Calculated properties

Q: What does r²SCAN+rVV10 give for Rb2Se6TiU2 [C2/m, no. 12]?
A: The magnetic moment per atom is 0.55 Bohr magnetons per atom.